DFT results

Formula	Symmetry	Method	Remark	Mean electron effective mass [m_e]
Ga3TeSeS	Cm	r2SCAN+D3(BJ)	doubtful	0.36
tetragonal Rb$_2$NbO$_3$F	I4mm	DFT (PBEsol)	doubtful	0.42
rhombohedral Ni$_6$ZnCdO$_{14}$	R3	GAM	-	2.44
monoclinic Sn$_2$PtS$_5$Se	Cm	HISS	-	0.81
Zr2TiS4Se2	Cm	r2SCAN+D3(BJ)	doubtful	0.70
orthorhombic MgCdHg$_3$Te$_5$	Imm2	r2SCAN meta-GGA	-	0.04
orthorhombic BaCaZnP$_2$	Cmc2$_1$	optB86b-vdW+U	-	0.32
monoclinic Na$_2$Pb$_2$S$_3$	C2/m	r2SCAN meta-GGA	-	0.48